dissociative electron capture by gaseous CoHCl to give CoH⁻ and atomic chlorine was studied in ωB97M-V//ωB97X-D3(BJ) (remark: not checked against measurements; a ground state's spin is unsure), where its thermodynamic energy threshold E_thr at 0 K equals 3.43 eV.
the gas-phase dissociation InMe(OSiH3) → In(OSiH3) + CH3 was studied in PBE0-D3(BJ)//ωB97X-D3(BJ) (remark: not checked against measurements), where its bond dissociation energy at 0 K equals 0.57 eV.
Within DFT-PBEsol, polar orthorhombic (Pca21) Hf0.5Zr0.5O2 with Lu on 12.5% of the cation sites and compensating vacancies on 3.12% of the O sites (stress-free, one quasi-random Hf14Zr14Lu4O62 cell, single domain, axis 1 the long one and 3 along the polarization as counted from fluorite) (remark: not checked against measurements; functionals disagree widely) is found to have a piezoelectric charge coefficient (d33) of -1.1 pm/V and a d33,f (clamped film, along c) of -1.33 pm/V.
Within HSE06 on r2SCAN geometries, an In atom (bonded to 4 O; 2.51 Å from the defect) at an O vacancy holding one H (charge +1; as H on metal; the missing O was bonded to 1 In, 1 Ga and 1 Zn; nearest metals Ga at 1.6 Å, Zn at 2.1 Å, In at 2.5 Å, Zn at 3.0 Å and In at 3.6 Å) in low-density a-InGaZnO4 (ρ = 5.24 g/cm³) (remark: such values missed their lab check, which had only other elements; a learned potential made the glass; the sign means little, as η is near 1) is found to have a ¹¹⁵In C_Q of 401 MHz.